compound & space group & system & method & remark & result \\
\hline
Re substitutional at the Hf site of freestanding single-layer 1T-HfSe₂ & - & - & rev-vdW-DF2 & not checked against measurements & formation energy when neutral (from hcp Re and hcp Hf) 4.49 eV \\
HF attack on the germanium model cluster GeH(GeH₃)(OH)-GeH₃ with Ge–Ge bond rupture in aqueous solution & - & extra explicit H2O: 3, etchant: 1 mol/L, pathway: direct, no adduct & r2SCAN-D4/SMD//B3LYP-D4 & this method missed its lab check; the change with temperature is unreliable; ωB97M-V's barriers for Ge and SiGe are far above those from measured etch rates & log10 of the Eyring rate per bond in s⁻¹ (80 °C, 1 mol/L of etchant) -7.4 \\
gas-phase dissociative electron attachment e⁻ + SiCl3(OPh) → SiCl2(OPh)⁻ + Cl & - & - & PBE0-D3(BJ)//ωB97X-D3(BJ) & not checked against measurements & thermochemical threshold energy at 0 K 2.01 eV \\
B2 ruthenium monoaluminide & Pm-3m & Li_Ru & DFT (PBEsol) & not checked against measurements & isotropic principal value of the elastic dipole (positive if it expands the crystal) 1.9 eV \\
gas-phase ligand exchange MoH2Cp2 + Zn(C2H5)2 → MoH(C2H5)Cp2 + ZnH(C2H5) & - & - & ωB97X-D3(BJ) & - & Mo-H distance (reacting bond in the first reactant) 1.67 Å; Mo-H Mayer bond order (reacting bond in the first reactant) 0.84; Hirshfeld charge on the Mo in the first reactant 0.35 e; Zn-C distance (reacting bond in the second reactant) 1.96 Å; Zn-C Mayer bond order (reacting bond in the second reactant) 0.97; Hirshfeld charge on the Zn in the second reactant 0.48 e \\
gaseous SiHMe2Cl & - & name: chlorodimethylsilane & ωB97M-V//ωB97X-D3(BJ) & not checked against measurements & vertical ionization energy 10.81 eV; adiabatic ionization energy 10.08 eV \\
lithium- and tantalum-codoped wurtzite AlN, with 12.5% and 12.5% of cation sites occupied, respectively & - & zero pressure, one Al₃₆Li₆Ta₆N₄₈ SQS, single-domain state & r2SCAN+rVV10 & the gap is narrow, which makes responses unsure & clamped-ion piezoelectric constant e33 -0.29 C/m²; internal-strain part of the piezoelectric constant e33 2.26 C/m²; clamped-ion elastic constant C33 412 GPa \\
InGaZnO₄ (amorphous, quench rate = 3 K/ps) & - & O atom (neighbours Ga at 1.84 Å (which has 5 O), Zn at 2.01 Å (4 O), In at 2.13 Å (6 O), In at 2.30 Å (5 O); 3.32 Å from the defect) at an O vacancy holding one H (charge -1; as H on metal; the missing O was bonded to 2 In and 1 Ga; nearest metals Ga at 1.7 Å, In at 1.8 Å, In at 2.2 Å, Ga at 3.3 Å and Zn at 3.5 Å) & HSE06 on r2SCAN geometries & such values missed their lab check; a learned potential made the glass; it may ionize in a larger cell; metals trap two of the electrons, and in HSE06 such forms are almost never as stable as charge +1 & quadrupole coupling C_Q of ¹⁷O -3.12 MHz; field-gradient asymmetry η 0.37 \\
MnF₂ + F channel of gas-phase MnF₃ dissociation & - & - & r2SCAN-D4//ωB97X-D3(BJ) & not checked against measurements & bond dissociation energy at 0 K 3.61 eV \\
4H-SiC(000-1):H & - & reaction H(g) + H* → H2(g) (abstraction by a radical) at a surface C atom, 0.98 nm² surface cell & r2SCAN+rVV10 & not checked against measurements & adsorption energy before reaction (negative if bound) -0.08 eV; reaction energy (from the separated reactants to the separated products) -0.27 eV; reaction energy (from the separated reactants to the adsorbed products, before desorption) -0.33 eV; desorption energy of the gaseous product 0.06 eV \\
CH₃CHCHC* → CH₃CCHC* + H* on Ru(10-11) & - & - & rev-vdW-DF2 & this method missed its lab check & activation barrier from the adsorbed reactant 0.32 eV \\
amorphous SiO₂ with 4.1 OH per 100 Å² of surface & - & reaction O-H* + Ru(chd)(CO)3 → O-Ru(CO)3(chd·H)* (Ru(chd)(CO)3 = tricarbonyl(1,3-cyclohexadiene)ruthenium) at a full inhibitor layer of butylphosphonic acid (bound by BuPO3H2 + OH* → PC4H10O3* + H2O; 3.4 per nm²), 1.45 nm² supercell & rev-vdW-DF2//r2SCAN+rVV10 & not checked against measurements; from a constrained structure, not a true saddle; one patch of a glass that a learned potential made; the slab has a lower form & transition-state energy (relative to the separated reactants) 4.75 eV; activation barrier (from the adsorbed state) 5.43 eV; shift of the transition-state energy by the inhibitor (inhibited less uninhibited surface, each at its best site) 4.80 eV \\
SiH₄ on Mo(110) with one threefold-hollow O per two surface Mo atoms in a (2×1) arrangement & - & adsorbed without dissociation, 0.89/nm² & r2SCAN+rVV10 & at best metastable, as a reacted form is lower in r2SCAN+rVV10 & deformation energy of the surface 0.09 eV; deformation energy of the adsorbate 0.09 eV; interaction energy of the deformed adsorbate and surface -0.61 eV; nonlocal dispersion term of the adsorption energy -0.23 eV; zero-point energy change on adsorption 0.04 eV; highest harmonic wavenumber of the adsorbate 2287 cm-1 \\
gaseous Al2(OSiMe3)2H4 & - & from the crystal with space group C2/c, 2 formula units per primitive cell & rev-vdW-DF2 & - & dipole moment 0.09 D; mean Al-O bond length 1.860 Å \\
bare Cu(111) surface & - & ordered monolayer of the thiol C8H18S (R-SH → RS* + ½ H2, R = octyl), 4.55 molecules per square nanometre, with 1 in the computational cell & r2SCAN+rVV10 on rev-vdW-DF2 geometries & not checked against measurements; without the metal adatoms that real thiolates bind & reaction energy per molecule (from the uncoated surface and the gas, negative if favourable) -1.91 eV \\
P42/nmc-phase Hf₀.₅Zr₀.₅O₂ whose cation sites are 3.12% Ba and whose O sites are 1.56% vacant, the vacancies compensating the dopant & - & epitaxially strained to the (001) plane of the polar phase at -3% biaxial strain, in its own lowest-energy orientation, single Zr₁₆Hf₁₅BaO₆₃ SQS & DFT (LDA) & not checked against measurements; the tetragonal cell is distorted, and is tetragonal only on average & shortest edge of the pseudocubic cell 4.849 Å; middle edge of the pseudocubic cell 5.061 Å; longest edge of the pseudocubic cell 5.217 Å \\